DFT results

Sr3Ti2O7 (001) (I4/mmm) with a NaCl (100) (Fm-3m) overlayer | r2SCAN+rVV10 | separation work 0.906 J m⁻² | shortest distance across the interface 2.41 Å | interfacial dipole 1.32 eV
F-43m GaP(110) on Pm-3m KMgH3(110) | r2SCAN+rVV10 with HSE06 band edges | hole barrier from the film into the substrate 1.62 eV | electron barrier from the substrate into the film 0.215 eV
BeAl2O4 (100) (Pnma) with a Ta3AlC2 (0001) (P63/mmc) overlayer | r2SCAN+rVV10 (remark: this method failed a lab check: work of separation) | separation work 2.30 J m⁻²
Li2AgSb (100) (F-43m) with a PbSe (100) (Fm-3m) overlayer | r2SCAN+rVV10 | separation work 0.716 J m⁻² | shortest distance across the interface 2.54 Å | interfacial dipole 0.197 eV